Relaxed structures from a DFT study of La on Hf's site in a stack of amorphous HfO2 between Ru(0001) electrodes

They can include metastable forms and reference structures, such as a clean host or a free molecule. Learned potentials proposed many of the starting structures, and made any amorphous part.

A periodic cell (Hf42LaO86Ru75), relaxed in r2SCAN:
204
Lattice="9.7515 0 0 0.3751 9.7442 0 0.8912 0.2495 27.3937" pbc="T T T"
Ru 9.477 0.323 0.015
Ru 2.332 0.959 0.026
Ru 7.583 2.29 0.029
Ru 5.778 4.172 0.005
Ru 8.325 4.804 0.04
Ru 9.086 7.399 0.01
Ru 0.414 2.83 0.107
Ru 3.849 0.492 2.021
Ru 6.455 1.149 2.022
Ru 4.592 3.099 2.018
Ru 2.722 5.076 1.975
Ru 5.332 5.725 1.989
Ru 7.952 6.347 2.032
Ru 0.839 6.986 2.014
Ru 3.478 7.648 1.985
Ru 6.101 8.299 1.983
Ru 8.704 8.941 2.041
Ru 1.598 9.599 2.04
Ru 9.084 1.786 2.116
Ru 1.964 2.443 2.127
Ru 7.228 3.739 2.117
Ru 9.846 4.409 2.101
Ru 9.451 0.271 4.194
Ru 2.368 0.913 4.187
Ru 4.972 1.571 4.169
Ru 7.58 2.22 4.199
Ru 0.456 2.896 4.2
Ru 3.099 3.574 4.164
Ru 5.711 4.225 4.159
Ru 8.352 4.862 4.199
Ru 1.241 5.498 4.177
Ru 3.848 6.141 4.158
Ru 6.468 6.797 4.18
Ru 9.093 7.441 4.19
Ru 1.977 8.076 4.172
Ru 4.609 8.733 4.173
Ru 7.21 9.372 4.189
Ru 6.463 1.143 6.34
Ru 9.088 1.804 6.317
Ru 1.981 2.442 6.262
Ru 4.604 3.11 6.267
Ru 7.198 3.761 6.31
Ru 9.834 4.426 6.323
Ru 2.705 5.05 6.311
Ru 5.36 5.707 6.335
Ru 0.84 6.999 6.312
Ru 3.464 7.649 6.321
Ru 1.572 9.612 6.297
Ru 3.832 0.477 6.362
Ru 7.974 6.343 6.365
Ru 6.088 8.299 6.368
Ru 8.689 8.953 6.378
Ru 7.528 2.276 8.341
Ru 0.559 2.886 8.297
Ru 3.134 3.503 8.273
Ru 1.98 8.121 8.296
Ru 9.431 0.32 8.414
Ru 2.319 0.972 8.426
Ru 4.988 1.685 8.359
Ru 5.698 4.168 8.373
Ru 8.334 4.725 8.421
Ru 1.209 5.487 8.435
Ru 3.792 6.062 8.399
Ru 6.57 6.838 8.448
Ru 9.193 7.473 8.427
Ru 4.548 8.611 8.462
Ru 7.087 9.439 8.458
O 1.448 2.339 10.125
O 8.592 3.835 10.393
O 3.512 5.741 10.549
O 9.725 7.664 10.491
O 6.132 0.108 10.622
O 9.127 0.593 10.606
O 1.1 5.474 10.644
O 7.116 7.225 10.553
O 4.427 8.05 10.613
Hf 2.247 7.416 10.857
Hf 4.102 0.354 11.046
Hf 5.445 6.138 10.991
Hf 2.626 3.901 11.092
Hf 8.747 5.824 11.106
Hf 9.549 2.389 11.339
Hf 8.237 8.972 11.269
O 3.929 2.331 11.512
O 2.532 9.313 11.769
O 6.877 5.096 11.955
O 1.206 3.355 12.38
O 8.594 7.371 12.673
O 3.508 4.339 12.901
O 4.828 6.531 12.866
O 9.182 5.001 13.032
O 2.05 7.025 13.032
O 4.374 0.35 13.075
O 7.846 9.732 13.161
O 9.099 2.021 13.377
Hf 4.297 2.514 13.627
O 6.214 2.917 13.698
La 6.177 8.175 13.743
Hf 7.351 4.503 13.849
Hf 2.664 9.397 13.827
O 2.245 1.656 13.948
Hf 10.007 6.692 13.945
Hf 3.483 5.945 14.274
Hf 0.843 3.047 14.398
O 10.425 8.811 14.445
O 1.505 5.053 14.659
O 4.037 8.163 14.727
Hf 8.409 0.682 14.807
O 6.886 6.104 14.943
O 4.275 4.333 15.249
O 8.722 3.919 15.365
O 4.353 1.626 15.604
O 9.542 6.625 15.92
O 9.84 1.637 15.986
O 6.31 8.646 16.018
O 2.506 9.641 16.028
O 7.262 1.57 16.194
O 2.521 6.818 16.223
O 1.954 3.155 16.28
O 8.799 8.979 16.416
Hf 4.522 9.523 16.503
Hf 1.043 8.36 16.626
Hf 1.309 5.128 16.759
Hf 7.34 7.01 16.782
Hf 4.048 3.191 16.883
Hf 7.988 3.321 17.144
O 5.409 6.476 17.602
O 5.927 3.523 17.714
Hf 1.037 1.887 17.793
O 3.12 4.801 17.834
O 7.808 5.299 17.831
Hf 7.416 0.24 17.919
O 5.471 0.667 17.993
O 9.958 3.872 18.006
O 3.059 1.788 18.223
O 1.03 6.627 18.196
O 3.857 8.735 18.194
O 1.008 9.604 18.257
Hf 3.293 6.814 18.408
O 8.499 1.886 18.504
O 7.545 8.063 18.519
Hf 6.012 5.147 18.988
Hf 4.344 0.792 19.674
Hf 9.629 5.474 19.865
O 4.34 6.066 20.016
O 2.425 7.552 20.104
O 8.615 9.719 20.111
O 7.332 6.112 20.218
O 8.398 3.897 20.324
Hf 1.013 9.001 20.282
O 1.6 4.776 20.361
O 5.56 8.757 20.409
O 10.401 1.564 20.477
O 9.517 7.415 20.537
O 6.153 1.444 20.651
O 5.575 4.055 20.664
Hf 7.467 8.077 20.709
Hf 8.335 1.951 20.827
O 3.212 9.723 20.805
O 3.624 2.436 20.906
Hf 3.31 4.531 21.311
Hf 4.043 7.777 21.391
Hf 7.011 4.995 21.966
Hf 2.035 1.439 22.09
O 5.919 6.844 22.174
Hf 5.352 2.385 22.269
O 1.254 9.293 22.278
O 8.928 5.562 22.376
O 3.028 6.205 22.428
O 7.333 3.011 22.469
O 2.094 3.438 22.731
O 8.823 1.208 22.777
O 7.714 8.554 22.759
O 4.845 4.235 22.94
O 4.004 1.127 23.032
O 4.091 8.322 23.371
Hf 9.436 9.057 23.621
O 10.421 7.322 23.943
O 7.015 5.348 24.072
Hf 6.244 7.472 24.118
O 1.742 1.279 24.178
Hf 9.177 5.749 24.346
Hf 2.688 6.865 24.296
Hf 8.03 2.199 24.391
O 9.407 3.649 24.434
O 6.028 2.348 24.467
Hf 1.692 3.243 24.742
Hf 3.912 9.939 24.762
Hf 5.397 4.3 24.963
O 4.648 6.296 25.034
O 1.604 5.327 25.077
O 8.04 7.379 25.13
O 8.512 0.396 25.233
O 5.714 9.089 25.234
O 3.604 3.533 25.3
O 2.574 8.562 25.372
Ru 5.876 1.875 27.328
Ru 2.025 5.67 27.312
Ru 4.731 6.363 27.266
Ru 7.445 7.028 27.264
Ru 5.521 9.009 27.31
Ru 8.168 9.69 27.32
Ru 3.897 3.734 27.376
Ru 2.829 8.369 27.383

A periodic cell (Hf42LaO86Ru75), relaxed in r2SCAN:
204
Lattice="9.7515 0 0 0.3751 9.7442 0 0.8912 0.2495 27.3937" pbc="T T T"
Ru 9.46 0.28 0.022
Ru 2.306 0.919 0.045
Ru 7.559 2.237 0.033
Ru 5.749 4.125 0.006
Ru 8.301 4.758 0.048
Ru 9.067 7.349 0.006
Ru 0.398 2.785 0.113
Ru 3.826 0.444 2.038
Ru 6.435 1.099 2.017
Ru 4.566 3.056 2.022
Ru 2.698 5.027 1.98
Ru 5.308 5.677 1.998
Ru 7.933 6.298 2.03
Ru 0.821 6.939 2.019
Ru 3.455 7.598 1.996
Ru 6.078 8.252 1.989
Ru 8.683 8.889 2.043
Ru 1.575 9.545 2.049
Ru 9.064 1.74 2.115
Ru 1.941 2.4 2.131
Ru 7.199 3.687 2.113
Ru 9.826 4.363 2.106
Ru 9.434 0.219 4.198
Ru 2.336 0.868 4.187
Ru 4.954 1.532 4.173
Ru 7.563 2.167 4.201
Ru 0.438 2.841 4.199
Ru 3.076 3.529 4.176
Ru 5.683 4.165 4.158
Ru 8.328 4.797 4.196
Ru 1.228 5.451 4.182
Ru 3.823 6.084 4.176
Ru 6.442 6.741 4.176
Ru 9.081 7.391 4.191
Ru 1.951 8.026 4.191
Ru 4.582 8.682 4.174
Ru 7.192 9.326 4.177
Ru 3.811 0.431 6.334
Ru 6.445 1.091 6.323
Ru 9.066 1.741 6.335
Ru 1.948 2.386 6.26
Ru 4.575 3.078 6.311
Ru 7.169 3.695 6.309
Ru 9.825 4.37 6.322
Ru 7.955 6.281 6.311
Ru 0.823 6.953 6.344
Ru 3.455 7.597 6.319
Ru 6.056 8.244 6.333
Ru 1.561 9.547 6.326
Ru 2.707 5.008 6.364
Ru 5.331 5.652 6.355
Ru 8.691 8.895 6.361
Ru 0.507 2.844 8.299
Ru 3.08 3.433 8.343
Ru 2.334 0.865 8.413
Ru 4.977 1.594 8.351
Ru 7.487 2.194 8.352
Ru 5.695 4.129 8.367
Ru 8.35 4.666 8.382
Ru 1.225 5.475 8.442
Ru 6.51 6.749 8.403
Ru 9.036 7.345 8.392
Ru 1.966 8.072 8.355
Ru 4.533 8.69 8.402
Ru 7.12 9.392 8.401
Ru 9.45 0.204 8.458
Ru 3.851 6.078 8.488
O 1.795 2.365 9.947
O 7.748 7.094 10.226
O 8.859 3.637 10.29
O 6.53 0.444 10.392
O 1.324 5.378 10.593
O 9.317 0.328 10.67
O 3.792 5.955 10.764
Hf 2.227 7.382 10.936
Hf 2.91 3.941 11.133
Hf 8.985 5.605 11.07
Hf 5.759 6.343 11.146
Hf 4.545 0.331 11.181
Hf 9.821 2.188 11.221
Hf 8.227 8.841 11.35
O 4.18 2.312 11.525
O 7.077 4.944 11.639
O 10.041 7.5 11.592
O 5.938 8.269 11.628
O 3.061 9.144 11.699
O 1.39 3.282 12.242
O 3.576 4.335 12.966
O 9.357 4.906 12.999
O 8.148 7.022 12.959
O 2.34 7.036 13.09
O 7.974 9.685 13.146
O 4.554 0.466 13.246
O 9.278 1.953 13.238
O 5.363 6.127 13.168
Hf 4.433 2.566 13.733
O 6.305 3.166 13.731
Hf 7.331 4.835 13.747
Hf 10.118 6.758 13.743
Hf 2.843 9.415 13.82
O 2.317 1.67 13.909
La 6.314 8.204 13.991
Hf 0.899 3.127 14.283
Hf 3.646 5.955 14.349
O 10.549 8.834 14.348
O 1.586 5.128 14.608
Hf 8.558 0.736 14.741
O 4.146 8.119 14.735
O 8.737 3.941 15.256
O 4.289 4.312 15.321
O 6.88 6.082 15.274
O 4.413 1.676 15.669
O 9.615 6.671 15.768
O 9.928 1.654 15.918
O 2.609 9.62 15.971
O 7.316 1.572 16.089
O 1.978 3.195 16.234
O 2.613 6.834 16.275
O 6.396 8.709 16.305
O 8.86 8.976 16.34
Hf 1.12 8.375 16.562
Hf 4.587 9.581 16.583
Hf 1.343 5.159 16.698
Hf 7.644 7.062 16.814
Hf 4.058 3.215 16.962
Hf 7.986 3.38 17.031
O 5.979 3.611 17.68
O 5.364 6.508 17.746
Hf 7.389 0.275 17.823
Hf 1.03 1.938 17.76
O 9.953 3.895 17.921
O 3.078 4.813 17.871
O 7.917 5.359 17.917
O 5.48 0.825 18.032
O 0.918 6.668 18.112
O 3.033 1.805 18.227
O 1.033 9.627 18.191
O 3.895 8.819 18.25
O 8.477 1.924 18.414
Hf 3.401 6.822 18.389
O 7.622 8.126 18.561
Hf 6.061 5.178 19.031
Hf 4.331 0.791 19.7
Hf 9.58 5.542 19.715
O 2.443 7.564 20.043
O 4.315 6.02 20.083
O 8.661 9.767 20.125
Hf 1.025 9.014 20.224
O 8.444 3.943 20.345
O 1.529 4.815 20.319
O 7.359 6.171 20.268
O 10.404 1.585 20.439
O 5.55 8.745 20.426
O 9.536 7.432 20.536
O 6.148 1.42 20.686
O 5.659 4.045 20.677
Hf 7.495 8.156 20.707
Hf 8.34 1.997 20.809
O 3.193 9.724 20.816
O 3.599 2.474 20.884
Hf 3.191 4.557 21.3
Hf 4.023 7.762 21.395
Hf 7.037 5.034 21.998
Hf 1.996 1.439 22.076
Hf 5.327 2.433 22.242
O 5.876 6.831 22.215
O 1.239 9.281 22.246
O 2.93 6.24 22.434
O 7.32 3.035 22.476
O 8.902 5.627 22.509
O 2.003 3.442 22.717
O 8.873 1.281 22.762
O 7.71 8.567 22.78
O 4.751 4.253 22.94
O 3.969 1.158 23.003
O 4.074 8.334 23.382
Hf 9.44 9.108 23.585
O 6.951 5.329 24.116
O 10.362 7.394 24.114
Hf 6.178 7.461 24.137
O 1.709 1.271 24.17
Hf 2.636 6.897 24.306
Hf 7.985 2.219 24.366
O 5.98 2.351 24.439
Hf 9.12 5.776 24.446
O 9.351 3.665 24.525
Hf 3.539 0.231 24.74
Hf 1.641 3.241 24.718
Hf 5.318 4.287 24.94
O 1.607 5.319 25.078
O 4.585 6.29 25.053
O 8.471 0.421 25.204
O 7.926 7.349 25.216
O 3.555 3.444 25.311
O 5.685 9.097 25.255
O 2.603 8.589 25.398
Ru 5.854 1.834 27.34
Ru 2.004 5.629 27.308
Ru 4.701 6.319 27.275
Ru 7.415 6.981 27.285
Ru 5.491 8.974 27.324
Ru 8.142 9.642 27.316
Ru 3.873 3.687 27.381
Ru 2.817 8.33 27.391

A periodic cell (Hf42LaO86Ru75), relaxed in r2SCAN:
204
Lattice="9.7515 0 0 0.3751 9.7442 0 0.8912 0.2495 27.3937" pbc="T T T"
Ru 9.534 0.335 0.004
Ru 2.379 0.975 0.017
Ru 7.641 2.301 0.015
Ru 8.378 4.816 0.029
Ru 9.142 7.411 0.001
Ru 0.469 2.841 0.108
Ru 3.903 0.506 2.007
Ru 6.508 1.161 1.998
Ru 4.644 3.111 2.004
Ru 2.775 5.088 1.965
Ru 5.385 5.74 1.971
Ru 8.007 6.359 2.015
Ru 0.894 7.001 2.009
Ru 3.534 7.661 1.975
Ru 6.156 8.312 1.966
Ru 8.761 8.953 2.026
Ru 1.656 9.611 2.029
Ru 9.14 1.794 2.102
Ru 2.022 2.457 2.12
Ru 7.282 3.75 2.101
Ru 9.902 4.423 2.095
Ru 5.031 1.586 4.148
Ru 5.76 4.235 4.139
Ru 3.905 6.153 4.147
Ru 9.512 0.282 4.186
Ru 2.417 0.93 4.178
Ru 7.639 2.227 4.181
Ru 0.515 2.896 4.188
Ru 3.158 3.588 4.152
Ru 8.405 4.875 4.178
Ru 1.301 5.515 4.165
Ru 6.522 6.8 4.155
Ru 9.153 7.451 4.176
Ru 2.028 8.093 4.166
Ru 4.663 8.747 4.15
Ru 7.272 9.388 4.166
Ru 3.892 0.496 6.329
Ru 6.522 1.16 6.317
Ru 9.144 1.805 6.31
Ru 2.042 2.464 6.268
Ru 4.663 3.114 6.256
Ru 7.248 3.765 6.275
Ru 9.897 4.425 6.287
Ru 2.773 5.069 6.295
Ru 5.397 5.712 6.319
Ru 8.026 6.357 6.33
Ru 0.904 7.014 6.311
Ru 3.532 7.661 6.299
Ru 6.151 8.303 6.308
Ru 1.627 9.621 6.309
Ru 8.754 8.961 6.355
Ru 5.041 1.666 8.348
Ru 7.591 2.304 8.337
Ru 0.611 2.883 8.297
Ru 3.201 3.558 8.273
Ru 5.735 4.182 8.341
Ru 8.391 4.734 8.34
Ru 2.082 8.142 8.316
Ru 9.474 0.29 8.414
Ru 2.379 0.981 8.431
Ru 1.257 5.458 8.391
Ru 6.578 6.826 8.398
Ru 9.224 7.455 8.391
Ru 4.603 8.714 8.351
Ru 7.145 9.435 8.398
Ru 3.851 6.118 8.462
O 1.422 2.162 10.135
O 8.592 3.627 10.209
O 6.085 0.113 10.445
O 7.112 7.037 10.405
O 1.009 5.288 10.53
O 9.616 7.527 10.489
O 9.065 0.403 10.638
O 3.442 5.809 10.687
Hf 1.896 7.246 10.892
Hf 2.555 3.775 11.047
Hf 8.664 5.649 11.041
Hf 4.059 0.146 11.097
Hf 5.402 6.113 11.118
Hf 8.066 8.84 11.248
Hf 9.494 2.23 11.303
O 3.851 2.15 11.493
O 4.997 7.979 11.604
O 6.844 4.796 11.651
O 2.505 9.095 11.715
O 1.087 3.296 12.335
O 8.347 7.223 12.583
O 3.372 4.198 12.857
O 1.604 6.738 12.883
O 8.969 4.854 12.993
O 7.681 9.623 13.147
O 4.196 0.323 13.209
O 5.264 5.857 13.233
O 9.079 1.825 13.328
Hf 4.165 2.393 13.631
O 6.071 2.9 13.712
Hf 6.989 4.613 13.69
La 5.963 8.092 13.806
Hf 2.527 9.355 13.785
O 2.119 1.64 13.966
Hf 9.638 6.527 14.021
Hf 3.275 5.782 14.154
O 3.67 7.762 14.219
Hf 0.674 3.007 14.396
O 10.307 8.724 14.444
O 1.332 5.003 14.711
Hf 8.284 0.613 14.77
O 7.31 6.302 14.906
O 8.499 3.806 15.265
O 4.136 4.402 15.315
O 4.296 1.691 15.636
O 2.587 9.469 15.925
O 9.79 1.512 15.979
O 9.604 6.589 16.065
O 5.941 8.556 16.089
O 7.192 1.498 16.206
O 1.858 3.131 16.31
O 2.468 6.834 16.405
O 8.604 8.879 16.363
Hf 0.978 8.337 16.549
Hf 4.456 9.707 16.719
Hf 1.253 5.12 16.849
Hf 7.226 7.041 16.831
Hf 3.96 3.243 16.912
Hf 7.883 3.321 17.087
O 5.324 6.455 17.649
O 5.839 3.499 17.738
O 7.671 5.283 17.75
Hf 0.938 1.899 17.8
Hf 7.446 0.238 17.945
O 9.842 3.837 17.96
O 3.055 4.764 17.95
O 5.513 0.697 18.105
O 3.033 1.677 18.163
O 10.67 9.563 18.197
O 3.838 8.755 18.345
O 0.94 6.504 18.379
Hf 3.233 6.821 18.447
O 8.465 1.903 18.5
O 7.506 8.078 18.565
Hf 5.978 5.13 19
Hf 4.338 0.793 19.75
Hf 9.662 5.514 20.044
O 4.321 6.071 20.061
O 8.606 9.733 20.117
O 7.325 6.116 20.214
O 2.379 7.541 20.168
O 8.378 3.908 20.344
Hf 10.749 9.022 20.281
O 10.398 1.561 20.445
O 1.603 4.703 20.445
O 5.548 8.787 20.491
O 6.165 1.448 20.722
O 5.565 4.048 20.693
O 9.496 7.469 20.659
Hf 7.449 8.083 20.728
Hf 8.316 1.965 20.837
O 3.189 9.724 20.841
O 3.624 2.433 20.923
Hf 3.341 4.532 21.335
Hf 4.021 7.775 21.412
Hf 7.009 4.992 21.963
Hf 2.015 1.445 22.104
O 5.932 6.844 22.189
Hf 5.358 2.386 22.318
O 8.962 5.541 22.345
O 1.247 9.316 22.279
O 7.339 3.02 22.501
O 3.038 6.194 22.465
O 8.841 1.223 22.781
O 2.123 3.431 22.769
O 7.7 8.579 22.782
O 3.993 1.131 23.048
O 4.87 4.247 22.966
O 4.083 8.32 23.391
Hf 9.444 9.054 23.615
O 10.442 7.317 23.92
O 7.054 5.357 24.067
Hf 6.276 7.488 24.12
O 1.737 1.275 24.197
Hf 9.205 5.747 24.331
Hf 2.706 6.86 24.325
Hf 8.052 2.203 24.401
O 9.432 3.652 24.439
O 6.045 2.348 24.501
Hf 1.717 3.239 24.758
Hf 3.909 9.93 24.766
Hf 5.434 4.319 24.977
O 4.682 6.308 25.042
O 1.607 5.328 25.091
O 8.08 7.386 25.119
O 8.532 0.394 25.23
O 5.731 9.105 25.224
O 3.633 3.561 25.305
O 2.554 8.568 25.382
Ru 7.499 7.038 27.246
Ru 5.93 1.89 27.304
Ru 2.075 5.685 27.309
Ru 4.777 6.376 27.257
Ru 5.568 9.026 27.297
Ru 8.22 9.702 27.305
Ru 3.943 3.752 27.37
Ru 6.729 4.436 27.388
Ru 2.88 8.379 27.379

A periodic cell (Hf42LaO86Ru75), relaxed in r2SCAN:
204
Lattice="9.7515 0 0 0.3751 9.7442 0 0.8912 0.2495 27.3937" pbc="T T T"
Ru 2.265 0.951 0.011
Ru 7.53 2.272 0.016
Ru 5.736 4.153 0.006
Ru 8.278 4.777 0.031
Ru 0.372 2.81 0.084
Ru 3.793 0.471 2.005
Ru 6.405 1.122 1.998
Ru 4.538 3.076 2.003
Ru 2.663 5.055 1.96
Ru 5.274 5.701 1.982
Ru 7.904 6.321 2.008
Ru 0.785 6.964 1.975
Ru 3.421 7.626 1.967
Ru 6.048 8.279 1.972
Ru 8.65 8.917 2.014
Ru 1.539 9.571 2.001
Ru 9.028 1.764 2.088
Ru 1.902 2.426 2.106
Ru 7.171 3.709 2.114
Ru 9.79 4.386 2.081
Ru 4.916 1.541 4.146
Ru 3.038 3.54 4.139
Ru 5.649 4.193 4.14
Ru 3.788 6.111 4.13
Ru 1.906 8.049 4.138
Ru 4.552 8.701 4.143
Ru 9.389 0.245 4.163
Ru 2.292 0.887 4.152
Ru 7.517 2.187 4.183
Ru 0.388 2.862 4.176
Ru 8.288 4.835 4.178
Ru 1.169 5.473 4.153
Ru 6.409 6.761 4.16
Ru 9.031 7.409 4.161
Ru 7.148 9.345 4.166
Ru 1.907 2.421 6.236
Ru 4.543 3.077 6.221
Ru 3.771 0.453 6.311
Ru 6.397 1.103 6.328
Ru 9.02 1.765 6.299
Ru 7.13 3.712 6.291
Ru 9.761 4.378 6.297
Ru 2.636 5.024 6.251
Ru 5.29 5.669 6.302
Ru 7.899 6.318 6.346
Ru 0.761 6.976 6.283
Ru 3.393 7.627 6.265
Ru 6.037 8.25 6.325
Ru 8.62 8.929 6.348
Ru 1.489 9.573 6.26
Ru 3.055 3.479 8.235
Ru 2.293 0.899 8.329
Ru 4.874 1.61 8.335
Ru 7.461 2.215 8.338
Ru 0.479 2.837 8.284
Ru 5.6 4.121 8.341
Ru 3.715 6.06 8.318
Ru 1.937 8.095 8.281
Ru 4.47 8.693 8.337
Ru 9.365 0.298 8.379
Ru 8.242 4.682 8.37
Ru 1.114 5.448 8.36
Ru 6.447 6.739 8.437
Ru 9.097 7.481 8.389
Ru 7.012 9.359 8.472
O 0.879 2.61 10.233
O 3.296 5.682 10.302
O 8.142 4.077 10.437
O 9.638 7.797 10.432
O 0.925 5.426 10.497
O 6.882 6.717 10.521
O 6.354 9.519 10.714
O 8.733 0.985 10.831
Hf 2.425 3.78 10.938
Hf 2.085 7.305 10.886
Hf 3.955 0.114 11.087
Hf 5.142 5.845 11.119
Hf 8.725 5.944 11.053
O 4.357 7.658 11.343
Hf 8.2 9.109 11.34
O 3.623 2.107 11.48
Hf 9.203 2.767 11.624
O 2.388 9.202 11.736
O 3.688 4.575 12.415
O 1.179 3.431 12.526
O 8.499 7.379 12.574
O 1.566 6.674 12.812
O 8.73 4.844 12.861
O 5.902 5.702 12.973
O 4.28 0.236 13.119
O 6.138 2.884 13.225
O 7.748 9.667 13.278
O 9.117 1.907 13.531
Hf 4.237 2.419 13.522
La 6.089 7.989 13.647
Hf 2.618 9.292 13.798
O 2.251 1.557 13.96
Hf 3.082 5.771 14.021
O 3.797 7.615 14.002
Hf 7.029 4.412 14.118
Hf 9.558 6.476 14.09
O 10.407 8.642 14.477
Hf 0.865 2.886 14.552
O 1.278 4.974 14.663
Hf 8.437 0.526 14.868
O 3.852 4.089 14.864
O 7.543 6.408 14.887
O 8.769 3.855 15.377
O 4.503 1.67 15.523
O 6.196 4.043 15.891
O 6.025 8.464 15.95
O 2.784 9.348 15.868
O 9.978 1.414 16.067
O 9.701 6.561 16.117
O 7.346 1.464 16.241
O 2.614 6.716 16.154
O 1.972 3.106 16.364
O 8.756 8.839 16.447
Hf 1.134 8.264 16.582
Hf 4.303 3.313 16.745
Hf 4.64 9.718 16.659
Hf 1.407 5.095 16.78
Hf 7.298 7.029 16.87
Hf 7.796 3.36 17.074
O 5.475 6.41 17.68
O 3.271 4.778 17.762
Hf 1.085 1.952 17.894
O 7.824 5.284 17.91
Hf 7.662 0.235 18.014
O 5.701 0.574 18.083
O 3.257 1.681 18.078
O 10.062 3.954 18.101
O 5.851 3.352 18.198
O 1.218 6.658 18.21
O 3.945 8.702 18.216
O 1.028 9.592 18.197
Hf 3.414 6.799 18.385
O 8.532 2.014 18.552
O 7.624 8.061 18.58
Hf 6.072 5.109 19.137
Hf 4.498 0.893 19.692
Hf 9.719 5.486 19.723
O 4.403 6.056 20.053
O 2.553 7.578 20.108
O 8.722 9.745 20.146
Hf 1.131 8.982 20.218
O 7.488 6.108 20.276
O 0.775 1.573 20.354
O 1.673 4.849 20.352
O 8.606 3.959 20.526
O 9.628 7.42 20.493
O 5.693 8.827 20.459
O 6.277 1.534 20.702
Hf 7.573 8.08 20.749
Hf 8.414 1.997 20.847
O 3.343 9.777 20.763
O 3.703 2.526 20.865
O 5.705 4.159 20.908
Hf 3.334 4.596 21.356
Hf 4.152 7.832 21.369
Hf 2.103 1.461 22.03
Hf 7.277 5.046 22.052
O 6.044 6.859 22.18
O 1.364 9.291 22.225
Hf 5.419 2.486 22.295
O 3.052 6.304 22.435
O 7.403 3.05 22.556
O 9.064 5.734 22.609
O 2.034 3.449 22.675
O 9.004 1.326 22.775
O 7.83 8.591 22.8
O 4.057 1.171 22.961
O 4.631 4.192 23.071
O 4.219 8.362 23.366
Hf 9.564 9.148 23.572
O 1.807 1.283 24.134
O 6.998 5.327 24.13
Hf 6.252 7.47 24.128
O 10.442 7.46 24.233
Hf 2.723 6.936 24.296
Hf 8.064 2.232 24.43
O 6.043 2.354 24.487
O 9.424 3.692 24.537
Hf 9.223 5.818 24.556
Hf 3.653 0.274 24.714
Hf 1.707 3.252 24.663
Hf 5.341 4.299 24.971
O 1.711 5.33 25.045
O 4.643 6.312 25.046
O 8.585 0.418 25.211
O 7.963 7.355 25.261
O 5.775 9.116 25.253
O 3.601 3.358 25.357
O 2.729 8.635 25.359
Ru 5.838 1.86 27.313
Ru 1.981 5.645 27.278
Ru 4.685 6.343 27.258
Ru 7.385 7.005 27.286
Ru 5.48 8.993 27.308
Ru 8.114 9.661 27.308
Ru 10.309 0.55 27.371
Ru 3.859 3.714 27.384
Ru 9.931 7.629 27.364
Ru 2.806 8.362 27.354
